{"compound": "Nb4CoP", "space_group": "P4/mcc", "method": "r²SCAN", "phonon free energy at 50 K [meV atom⁻¹]": 37, "phonon free energy at 100 K [meV atom⁻¹]": 35, "phonon free energy at 200 K [meV atom⁻¹]": 20, "phonon free energy at 298 K [meV atom⁻¹]": -5, "phonon free energy at 600 K [meV atom⁻¹]": -123, "phonon free energy at 1000 K [meV atom⁻¹]": -339}
{"compound": "Sc3PbC", "space_group": "Pm-3m", "method": "r²SCAN", "phonon free energy at 50 K [meV atom⁻¹]": 45, "phonon free energy at 100 K [meV atom⁻¹]": 42, "phonon free energy at 200 K [meV atom⁻¹]": 28, "phonon free energy at 298 K [meV atom⁻¹]": 4, "phonon free energy at 600 K [meV atom⁻¹]": -109, "phonon free energy at 1000 K [meV atom⁻¹]": -317}
{"compound": "PdAu15", "space_group": "P-6m2", "method": "r²SCAN", "phonon free energy at 50 K [meV atom⁻¹]": 14, "phonon free energy at 100 K [meV atom⁻¹]": 5, "phonon free energy at 200 K [meV atom⁻¹]": -29, "phonon free energy at 298 K [meV atom⁻¹]": -74, "phonon free energy at 600 K [meV atom⁻¹]": -258, "phonon free energy at 1000 K [meV atom⁻¹]": -563}
{"compound": "Mg3Nb2O8", "space_group": "Cmce", "method": "r²SCAN", "phonon free energy at 50 K [meV atom⁻¹]": 73, "phonon free energy at 100 K [meV atom⁻¹]": 72, "phonon free energy at 200 K [meV atom⁻¹]": 65, "phonon free energy at 298 K [meV atom⁻¹]": 51, "phonon free energy at 600 K [meV atom⁻¹]": -28, "phonon free energy at 1000 K [meV atom⁻¹]": -186}
{"compound": "Ba2TiS4", "space_group": "Pnma", "method": "r2SCAN+rVV10", "phonon free energy at 50 K [meV atom⁻¹]": 33, "phonon free energy at 100 K [meV atom⁻¹]": 28, "phonon free energy at 200 K [meV atom⁻¹]": 5, "phonon free energy at 298 K [meV atom⁻¹]": -27, "phonon free energy at 600 K [meV atom⁻¹]": -169, "phonon free energy at 1000 K [meV atom⁻¹]": -416}
{"compound": "YCuS2", "space_group": "Pnma", "method": "r²SCAN", "phonon free energy at 50 K [meV atom⁻¹]": 33, "phonon free energy at 100 K [meV atom⁻¹]": 29, "phonon free energy at 200 K [meV atom⁻¹]": 11, "phonon free energy at 298 K [meV atom⁻¹]": -18, "phonon free energy at 600 K [meV atom⁻¹]": -150, "phonon free energy at 1000 K [meV atom⁻¹]": -384}
{"compound": "SrSnGeO5", "space_group": "C2/c", "method": "r²SCAN", "phonon free energy at 50 K [meV atom⁻¹]": 67, "phonon free energy at 100 K [meV atom⁻¹]": 66, "phonon free energy at 200 K [meV atom⁻¹]": 56, "phonon free energy at 298 K [meV atom⁻¹]": 38, "phonon free energy at 600 K [meV atom⁻¹]": -50, "phonon free energy at 1000 K [meV atom⁻¹]": -223}
{"compound": "Mo2GaC MAX phase", "space_group": "P63/mmc", "method": "r²SCAN", "phonon free energy at 50 K [meV atom⁻¹]": 50, "phonon free energy at 100 K [meV atom⁻¹]": 48, "phonon free energy at 200 K [meV atom⁻¹]": 35, "phonon free energy at 298 K [meV atom⁻¹]": 12, "phonon free energy at 600 K [meV atom⁻¹]": -95, "phonon free energy at 1000 K [meV atom⁻¹]": -295}
{"compound": "Sr3NF3", "space_group": "Pm-3m", "method": "r²SCAN", "phonon free energy at 50 K [meV atom⁻¹]": 36, "phonon free energy at 100 K [meV atom⁻¹]": 33, "phonon free energy at 200 K [meV atom⁻¹]": 16, "phonon free energy at 298 K [meV atom⁻¹]": -11, "phonon free energy at 600 K [meV atom⁻¹]": -136, "phonon free energy at 1000 K [meV atom⁻¹]": -361}
{"compound": "NdCrGe3", "space_group": "P63/mmc", "method": "r²SCAN", "phonon free energy at 50 K [meV atom⁻¹]": 28, "phonon free energy at 100 K [meV atom⁻¹]": 24, "phonon free energy at 200 K [meV atom⁻¹]": 3, "phonon free energy at 298 K [meV atom⁻¹]": -28, "phonon free energy at 600 K [meV atom⁻¹]": -168, "phonon free energy at 1000 K [meV atom⁻¹]": -414}
{"compound": "WBrCl3", "space_group": "P-1", "method": "r2SCAN+U+rVV10", "phonon free energy at 50 K [meV atom⁻¹]": 30, "phonon free energy at 100 K [meV atom⁻¹]": 25, "phonon free energy at 200 K [meV atom⁻¹]": 3, "phonon free energy at 298 K [meV atom⁻¹]": -30, "phonon free energy at 600 K [meV atom⁻¹]": -172, "phonon free energy at 1000 K [meV atom⁻¹]": -421}
{"compound": "1T-ZrTe2", "space_group": "P-3m1", "method": "r2SCAN+rVV10", "phonon free energy at 50 K [meV atom⁻¹]": 20, "phonon free energy at 100 K [meV atom⁻¹]": 14, "phonon free energy at 200 K [meV atom⁻¹]": -13, "phonon free energy at 298 K [meV atom⁻¹]": -51, "phonon free energy at 600 K [meV atom⁻¹]": -213, "phonon free energy at 1000 K [meV atom⁻¹]": -487}
{"compound": "ScIn2S4", "space_group": "Imma", "method": "r²SCAN", "phonon free energy at 50 K [meV atom⁻¹]": 32, "phonon free energy at 100 K [meV atom⁻¹]": 28, "phonon free energy at 200 K [meV atom⁻¹]": 10, "phonon free energy at 298 K [meV atom⁻¹]": -20, "phonon free energy at 600 K [meV atom⁻¹]": -153, "phonon free energy at 1000 K [meV atom⁻¹]": -388}
{"compound": "SrGeTeO6", "space_group": "P312", "method": "r²SCAN", "phonon free energy at 50 K [meV atom⁻¹]": 73, "phonon free energy at 100 K [meV atom⁻¹]": 72, "phonon free energy at 200 K [meV atom⁻¹]": 64, "phonon free energy at 298 K [meV atom⁻¹]": 48, "phonon free energy at 600 K [meV atom⁻¹]": -33, "phonon free energy at 1000 K [meV atom⁻¹]": -194}
{"compound": "BaSO4", "space_group": "Pnma", "method": "r²SCAN", "phonon free energy at 50 K [meV atom⁻¹]": 85, "phonon free energy at 100 K [meV atom⁻¹]": 82, "phonon free energy at 200 K [meV atom⁻¹]": 69, "phonon free energy at 298 K [meV atom⁻¹]": 49, "phonon free energy at 600 K [meV atom⁻¹]": -43, "phonon free energy at 1000 K [meV atom⁻¹]": -217}
{"compound": "Sr4CaS5", "space_group": "I4/mmm", "method": "r2SCAN+rVV10", "phonon free energy at 50 K [meV atom⁻¹]": 31, "phonon free energy at 100 K [meV atom⁻¹]": 28, "phonon free energy at 200 K [meV atom⁻¹]": 10, "phonon free energy at 298 K [meV atom⁻¹]": -19, "phonon free energy at 600 K [meV atom⁻¹]": -150, "phonon free energy at 1000 K [meV atom⁻¹]": -383}
{"compound": "DyBi2O4Cl", "space_group": "P4/mmm", "method": "r²SCAN", "phonon free energy at 50 K [meV atom⁻¹]": 48, "phonon free energy at 100 K [meV atom⁻¹]": 45, "phonon free energy at 200 K [meV atom⁻¹]": 30, "phonon free energy at 298 K [meV atom⁻¹]": 6, "phonon free energy at 600 K [meV atom⁻¹]": -107, "phonon free energy at 1000 K [meV atom⁻¹]": -315}
{"compound": "FeGa", "space_group": "R-3m", "method": "r²SCAN", "phonon free energy at 50 K [meV atom⁻¹]": 32, "phonon free energy at 100 K [meV atom⁻¹]": 29, "phonon free energy at 200 K [meV atom⁻¹]": 12, "phonon free energy at 298 K [meV atom⁻¹]": -16, "phonon free energy at 600 K [meV atom⁻¹]": -145, "phonon free energy at 1000 K [meV atom⁻¹]": -375}
{"compound": "Tl3Co(NO2)6", "space_group": "Fm-3", "method": "r2SCAN+U", "phonon free energy at 50 K [meV atom⁻¹]": 89, "phonon free energy at 100 K [meV atom⁻¹]": 84, "phonon free energy at 200 K [meV atom⁻¹]": 68, "phonon free energy at 298 K [meV atom⁻¹]": 44, "phonon free energy at 600 K [meV atom⁻¹]": -61, "phonon free energy at 1000 K [meV atom⁻¹]": -251}
{"compound": "infinite-layer SrCuO2", "space_group": "P4/mmm", "method": "r²SCAN", "phonon free energy at 50 K [meV atom⁻¹]": 49, "phonon free energy at 100 K [meV atom⁻¹]": 47, "phonon free energy at 200 K [meV atom⁻¹]": 36, "phonon free energy at 298 K [meV atom⁻¹]": 16, "phonon free energy at 600 K [meV atom⁻¹]": -86, "phonon free energy at 1000 K [meV atom⁻¹]": -279}
{"compound": "La2WO6", "space_group": "Pmn21", "method": "r²SCAN", "phonon free energy at 50 K [meV atom⁻¹]": 61, "phonon free energy at 100 K [meV atom⁻¹]": 58, "phonon free energy at 200 K [meV atom⁻¹]": 46, "phonon free energy at 298 K [meV atom⁻¹]": 27, "phonon free energy at 600 K [meV atom⁻¹]": -71, "phonon free energy at 1000 K [meV atom⁻¹]": -256}
{"compound": "BaAsF5", "space_group": "P-1", "method": "r²SCAN", "phonon free energy at 50 K [meV atom⁻¹]": 43, "phonon free energy at 100 K [meV atom⁻¹]": 39, "phonon free energy at 200 K [meV atom⁻¹]": 22, "phonon free energy at 298 K [meV atom⁻¹]": -4, "phonon free energy at 600 K [meV atom⁻¹]": -126, "phonon free energy at 1000 K [meV atom⁻¹]": -345}
{"compound": "Ca3Ga4O9", "space_group": "Cmm2", "method": "r²SCAN", "phonon free energy at 50 K [meV atom⁻¹]": 65, "phonon free energy at 100 K [meV atom⁻¹]": 64, "phonon free energy at 200 K [meV atom⁻¹]": 54, "phonon free energy at 298 K [meV atom⁻¹]": 37, "phonon free energy at 600 K [meV atom⁻¹]": -52, "phonon free energy at 1000 K [meV atom⁻¹]": -225}
{"compound": "ThRh2", "space_group": "P63/mmc", "method": "r²SCAN", "phonon free energy at 50 K [meV atom⁻¹]": 17, "phonon free energy at 100 K [meV atom⁻¹]": 10, "phonon free energy at 200 K [meV atom⁻¹]": -19, "phonon free energy at 298 K [meV atom⁻¹]": -61, "phonon free energy at 600 K [meV atom⁻¹]": -232, "phonon free energy at 1000 K [meV atom⁻¹]": -519}